DFT results

| Compound | Space group | Method | Calculated density [g/cm³] | Formation energy ΔEcp relative to the most competing phases [meV/atom] | Energy of cohesion [eV/atom] | D(EF) [per eV per atom] |
|---|---|---|---|---|---|---|
| CdBi₂ | #58 | r2SCAN+rVV10 | 9.63 | 77 | 2.06 | 0.47 |
| Hf₄NiSi | #124 | DFT-r2SCAN | 12.16 | 40 | 6.32 | 0.73 |